Within RPBE ΔSCF on r2SCAN+rVV10 geometries, a C atom (bonded to O and 2 C, and to Co of the surface; one of 2 alike) of intact adsorbed acetylacetone (enol) on clean Co(0001) (areal coverage of 1.19 per square nanometer) (remark: not checked against measurements) is found to have a core-level C 1s binding-energy shift (relative to C bonded to O and 2 C in gaseous Hacac, 1.31, 1.38 and 1.49 Å from its heavy neighbours, after adding the adsorbate-free surface's work function) of -2.47 eV.
Within LC-ωPBE-D3(BJ)/SMD//B3LYP-D4, the aqueous reaction in which HO2⁻ oxidizes the silicon–silicon bond of Si(OH)2-Si on an edge of the hydrogen-capped ten-silicon cage representing the silicon (100) face (stepwise oxidative pathway, 1 M etchant, 3 added explicit waters) (remark: this method missed its lab check; the change with temperature is unreliable) is found to have a per-bond log10 TST rate (rate in s⁻¹) for 1 M etchant at T = 80 °C of 5.5.
Within r2SCAN-D4/SMD//B3LYP-D4 with no outer waters, the aqueous conversion of [CoCl4(OH)]²⁻ (trigonal bipyramidal, quintet) to [CoCl4(OH)(H2O)]²⁻ (octahedral, singlet) (balanced by liquid water) (remark: not checked against measurements) is found to have a ΔG°(25 °C) of 42.9 kJ mol⁻¹.
the bcc Mo(110)/B/bcc Mo(110) junction with 7.1 B atoms per nm² (stack given from the bottom upwards, close-packed rows aligned) was studied in DFT-r2SCAN (remark: this method missed its lab check; an idealized interface), where its W_sep at the weakest cut equals 5.52 J/m2.
Within ωB97M-V/C-PCM//B3LYP-D4, the Si-Si cleavage reaction between F⁻(aq) and the Si(SiH3)(OH)F-SiH3 cluster model of silicon (extra explicit waters: 3, etchant: 1 M, mechanism: associative) (remark: this method missed its lab check; the change with temperature is unreliable) is found to have a per-bond log10 TST rate (rate in s⁻¹) for 1 M etchant at T = 80 °C of 6.0.
SiHI2 on Si-terminated RhSi(011) (MnP prototype, axes b < a < c) was studied in rev-vdW-DF2 (remark: some starts fell apart, so it may be short-lived), where its net QTAIM charge on the adsorbate equals 0.15 e, its ΔΦ_ads at an area of 1.58 nm² per adsorbate equals -0.15 eV and its highest-frequency harmonic mode of the adsorbate equals 1590 cm⁻¹.
Within r2SCAN+rVV10, a Mo atom (in Cl2Mo; bonded to 2 Cl, and to 4 W of the surface) of reacted MoOCl4 (split into Cl2Mo (on W), O (on W) and 2 × Cl (on W)) on clean W(110) (areal coverage of 0.88 per square nanometer) (remark: other products may be lower) is found to have a Mo-Cl bond distance of 2.40 Å, a shortest Mo–W_surf bond distance of 2.44 Å, a longest Mo–W bond length to the surface of 3.21 Å and a vertical position with respect to the top non-H surface atom prior to adsorption of 2.0 Å.
Within DFT-r2SCAN, an O atom (bonded to 1 In, 1 Ga and 1 Zn; 2.72 Å from the defect) at an O vacancy holding one H (charge +1; as H on metal; the missing O was bonded to 1 Ga and 2 Zn; nearest metals Zn at 2.1 Å, Ga at 2.2 Å, Zn at 2.5 Å, Zn at 3.3 Å and Ga at 3.8 Å) in InGaZnO4 in a low-density amorphous state at 5.53 g/cm³ (remark: not checked against measurements; a learned potential made the glass; includes a lasting rearrangement of the glass; without the cell's charged background, about 0.2 eV higher per unit of positive charge; with the core hole its sign may differ) is found to have a ΔEB(O 1s, initial state) with respect to the pristine-film O average of -0.58 eV and an O 1s BE shift (initial state only, same atom, defective minus pristine) of -0.11 eV.
the IrS2 + S⁻ channel of DEA to gaseous IrS3 was studied in ωB97M-V//ωB97X-D3(BJ) (remark: not checked against measurements; spin-contaminated), where its 0 K thermochemical threshold energy equals 1.50 eV.
Within HSE06 on r2SCAN geometries, an In atom (neighbours O at 2.04, 2.09, 2.11, 2.26 and 2.28 Å; nearest metal Zn at 3.05 Å; 4.78 Å from the defect) at an O vacancy holding two H (charge +1; as two H on metals; the missing O was bonded to 4 Zn; nearest metals Zn at 1.8 Å, Zn at 1.9 Å, Zn at 2.3 Å, Zn at 2.4 Å and Zn at 3.1 Å) in amorphous In-Zn oxide (In:Zn = 1:5) (remark: a learned potential made the glass; the structure isn't a minimum in HSE06; this method's Ga and In couplings were 30 to 70% too small in two measured radicals; the isotropic part lacks core polarization; this form is never the stable one in HSE06) is found to have an A_iso(¹¹⁵In) of -42.1 MHz, an A_min(¹¹⁵In) (hyperfine principal value of smallest magnitude) of -40.1 MHz, a principal ¹¹⁵In hyperfine coupling constant of intermediate magnitude of -42.8 MHz and a strongest principal hyperfine coupling to the indium-115 nucleus of -43.4 MHz.
Within ωB97M-V//ωB97X-D3(BJ), the gas-phase dissociative ionization e⁻ + AlMe2(NEt2) → AlMe2 + NEt2⁺ (rearranged) + 2 e⁻ (remark: not checked against measurements) is found to have a 0 K thermochemical threshold energy of 9.19 eV.
3C-SiC (space group F-43m) doped with 3.0×10²¹ cm⁻³ Bi occupying 6.25% of the Si sites (neutral dopants in a periodic supercell, undoped r2SCAN lattice parameters, without SOC) was studied in DFT-r2SCAN (remark: the same calculation in HSE06 missed its lab check), where its Fermi level position with respect to the valence band edge (EF − Ev) equals 2.670 eV, its electron optical mass equals 0.426 mₑ and its Drude plasma frequency equals 3.13 eV.
Within LAK + Landauer transport, the Σ3 [1-10] asymmetric tilt grain boundary joining (22-1) and (001) grain faces in CsCl-type IrAl (remark: the same calculation in r2SCAN missed its lab check on pure metals' clean boundaries) is found to have a resistance-area product of 12.2 fΩ m², a mean probability of electron backscattering into the (22-1) grain for incidence from that grain of 77.4 %, a mean probability of electron backscattering into the (001) grain for incidence from that grain of 78.1 % and an area-normalised Landauer conductance, G/A of 0.06374 ×10¹⁵ S/m².
The point defect La_B in zincblende boron nitride was studied in G₀W₀@r2SCAN + r2SCAN relaxation energies (remark: not converged with the cell's size; less sure for a partly filled d or f shell; the host's gap may be too narrow; not checked against measurements), where its transition level ε(+1/0) measured from the VBM equals 1.34 eV.
Within harmonic transition-state theory on rev-vdW-DF2, the reaction Ir(Me-amd)* → Ir* + Me-amd* on Ir(111) (Me-amd: N,N'-dimethylacetamidinate) (remark: this method missed its lab check on barriers) is found to have a log10 k_fwd (s⁻¹) at 200 °C of 4.8, a log10 k_fwd (s⁻¹) at 300 °C of 5.9, a log10 k_fwd (s⁻¹) at 400 °C of 6.6 and a log10 of the reverse rate constant in s⁻¹ at 300 °C, per site at unit coverages of 9.6.
Within DFT-HSE06, Sn_Si–O_i in alpha-quartz silica (P3221) (charge +2, spin 1, about C1 symmetry, nucleus: Sn with 5 O at 1.88 to 2.39 Å, part of the defect, 3.42 Å from the atom with the most spin) (remark: the isotropic part lacks core polarization) is found to have a principal ¹¹⁹Sn hyperfine coupling constant of smallest magnitude of 5.35 MHz, an intermediate-magnitude principal value of the ¹¹⁹Sn hyperfine tensor of 7.44 MHz and a tin-119 hyperfine tensor eigenvalue with the largest absolute value of 7.59 MHz.
The removal of one surface atom as GaF3(g) on hydroxylated β-Ga2O3(010), with 5.8 terminal OH and 5.8 bridging OH per nm², after replacing 11.6 OH per nm² by F (1.37 nm² cell) was studied in RPBE//r2SCAN+rVV10 (remark: not checked against measurements; a rebuilt layer, which a real surface needn't reach; an upper bound), where its ΔE_rem (minimum over sites found, any ligands supplied by the surface) equals 2.88 eV.
Within rev-vdW-DF2, CHC adsorbed on Al-terminated theta-CuAl2(001) (remark: the surface itself rearranges) is found to have a shortest interfacial C–Al bond, adsorbate C to surface Al of 2.00 Å, an intra-adsorbate C–C bond length of 1.41 Å and a C–H bond length in the adsorbate of 1.11 Å.
A C atom (bonded to H, C and N; 3.0 Å above the adsorbate-free surface's top heavy atom) of intact adsorbed imidazole on clean TiN(100) surface (areal coverage of 0.86 per square nanometer) was studied in PBEsol ΔSCF on r2SCAN+rVV10 geometries (remark: not checked against measurements; the hole is probably overscreened in this small cell), where its core-level C 1s binding-energy shift (relative to C bonded to H, C and N in gaseous imidazole, 1.37 and 1.37 Å from its heavy neighbours, after adding the adsorbate-free surface's work function) equals -1.70 eV.
Within r2SCAN+rVV10, initially bare bixbyite In2O3(111), after replacing 6.8 O per nm² by 2 Br each (1.78 nm² cell) (remark: a rebuilt layer, which a real surface needn't reach; from a provisional projection) is found to have an initial-state average ICOHP of the back bonds to O left unbroken, for surface In that gains 1 added Br neighbors of -3.50 eV and an average In-O back-bond ICOHP after surface modification (unbroken bonds, surface In with 1 added Br) of -3.66 eV.
Within DFT-r2SCAN, the 12 non-hydroxyl O atoms (those within 4 Å of the defect) at interstitial H (charge +1; as a hydroxyl; nearest metals Zn at 2.3 Å, Zn at 2.4 Å, In at 2.6 Å, In at 2.6 Å and In at 2.8 Å) in amorphous In-Ga-Zn oxide (In:Ga:Zn = 3:1:2) (remark: not checked against measurements; a learned potential made the glass; without the cell's charged background, about 0.2 eV higher per unit of positive charge) is found to have a site-averaged initial-state O 1s CLBE shift relative to the same sites without the defect of -0.06 eV.
H migration by the interstitial mechanism in CuAu-I ordered InGaAs2 (P-4m2) (an ordered alloy, path: the lowest for long-range travel along one line, charge +1) was studied in DFT-HSE06 (remark: a rival form or path lies close; not checked against measurements), where its lowest principal component of the activation elastic dipole tensor, transition state minus the orientation average of the ground state (positive if the crystal expands) equals -8.2 eV, its intermediate principal value of the saddle-point elastic dipole tensor relative to the orientation-averaged ground state (positive = expansive) equals -1.4 eV and its ΔP_max, largest principal elastic dipole of the transition state after subtracting the orientation-averaged ground-state dipole (positive for dilatation of the crystal) equals -0.9 eV.
Within ωB97X-D3(BJ), gaseous GaFBr2 (name: dibromofluorogallium) is found to have a harmonic vibrational frequency of mode 1 of 6 (ascending order) of 85 cm⁻¹, a harmonic vibrational frequency of mode 2 of 6 (ascending order) of 145 cm⁻¹, a harmonic vibrational frequency of mode 3 of 6 (ascending order) of 154 cm⁻¹, a harmonic vibrational frequency of mode 4 of 6 (ascending order) of 281 cm⁻¹, a harmonic vibrational frequency of mode 5 of 6 (ascending order) of 381 cm⁻¹ and a harmonic vibrational frequency of mode 6 of 6 (ascending order) of 707 cm⁻¹.
interstitial H near the Si3N4/Si(001) interface (d = 1.6 Å into Si from interface 2, 2-fold Si coordination for q = +1, 1-fold for q = -1) was studied in DFT-HSE06 (remark: one site in one model; this method missed its lab check; includes rebonding), where its ΔQ = (Σ mi ΔR_i²)^½ between charge states +1 and -1 equals 6.7 amu^½ Å.
the reaction SiBr3N(CH3)2* → SiBr2N(CH3)2* + Br* on Si-terminated NbSi2(10-12) was studied in harmonic transition-state theory on optB88-vdW//rev-vdW-DF2 (remark: the same calculation in rev-vdW-DF2 missed its lab check on barriers), where its log10 k_fwd (s⁻¹) at 200 °C equals 8.5, its log10 k_fwd (s⁻¹) at 300 °C equals 9.3, its log10 k_fwd (s⁻¹) at 400 °C equals 9.9, its log10 of the reverse rate constant in s⁻¹ at 300 °C, per site at unit coverages equals -4.0 and its base-10 logarithm of the reactive sticking coefficient at 300 °C equals -1.9.
Within CCSD(T)//ωB97X-D3(BJ), the gas-phase electron-impact dissociative ionization e + CClBrI → CClI⁺ + Br + 2e (remark: not checked against measurements) is found to have a 0 K thermochemical threshold energy of 10.87 eV.
the gas-phase reaction Ni(Me-amd)2 → Ni(CH3NCNCH3)(Me-amd) + CH3 (Me-amd: N,N'-dimethylacetamidinate) was studied in rev-vdW-DF2//PBE0-D3(BJ) (remark: not checked against measurements), where its ΔrH(298 K) equals 328.0 kJ mol⁻¹.
Within B2GP-PLYP-D3(BJ)//ωB97X-D3(BJ), dissociative electron capture by SiH3(OH) in the gas phase giving SiH3 + OH⁻ (remark: not checked against measurements) is found to have a 0 K thermochemical threshold energy of 3.46 eV.
the reaction RuO2* → RuO* + O* on Ru(0001) precovered with 5.9 N per nm² (1.02 nm² cell) was studied in rev-vdW-DF2, where its dTS(Ru-O), breaking bond equals 2.23 Å, its rigid-slab imaginary frequency at the first-order saddle point, given as a positive number equals 174 cm⁻¹, its net Bader charge of the adsorbate at the transition state equals -0.29 e and its ZPE(TS) − ZPE(reactant state) equals -0.02 eV.
Within ωB97M-V//r2SCAN+rVV10, H2 adsorbed on a full inhibitor layer of isopropanol (bound by iPrOH + OH* → C3H7O* + H2O; 3.6 per nm²) on a-Al2O3 with an OH site density of 7.2 sites/nm² (1.11 nm² supercell) (remark: r2SCAN+rVV10 missed its lab check on layers' densities and losses; one patch of a glass that a learned potential made; the slab has a lower form) is found to have a non-dissociative adsorption energy (negative if bound) of -0.16 eV.
Within HSE06-D3(BJ)//r2SCAN+rVV10, the reaction O-H* + RuCp2 → O-Ru(C5H5)* + CpH (RuCp2 = bis(cyclopentadienyl)ruthenium) on wurtzite CoO(0001) with 5.7 bridging OH per nm² (a model of native cobalt oxide) (1.40 nm² supercell) (remark: not checked against measurements) is found to have an adsorbed-product state energy with respect to the isolated reactants of 0.96 eV, an E(separated products) − E(separated reactants) of 1.71 eV, an overall reaction energy, separated reactants to separated products (annealed surface) of 1.67 eV and an energy cost of desorbing the volatile by-product of 0.75 eV.
gaseous GaMe2(CH2tBu) (name: dimethyl(neopentyl)gallium) was studied in binary-encounter-Bethe (BEB) theory on Hartree-Fock orbitals with an ωB97M-V threshold (remark: not checked against measurements), where its total electron impact ionisation cross-section at 10 eV equals 0.154 Å², its total electron impact ionisation cross-section at 12 eV equals 0.678 Å², its total electron impact ionisation cross-section at 15 eV equals 2.40 Å², its total electron impact ionisation cross-section at 20 eV equals 7.49 Å², its total electron impact ionisation cross-section at 30 eV equals 14.8 Å² and its total electron impact ionisation cross-section at 50 eV equals 20.9 Å².